DFT results

## SnGe2As3 (Cm)
MS1 results
remark: doubtful: it includes the strain energy of another functional's geometry
energy of mixing from GeAs and SnAs in the C2/m structure: 17.22 meV/atom